Computed values

r²SCAN+rVV10 predicts that Sr2Ca2Bi2O in I4/mmm has a hull distance of 0.0 meV per atom, a cohesive energy (E_coh) of 4.13 eV/atom, a ρ_calc of 5.78 g/cc and a DFT+SOC formation energy of -1.782 eV/atom.